r2SCAN+D3(BJ) gives trigonal Zr3PtS6Se2 (P3m1, No. 156) a volume of 22.7 Å³/atom.
PBEsol predicts that hexagonal Zr2Te (P63/mmc, No. 194) has a volume of 23.6 Å³/atom.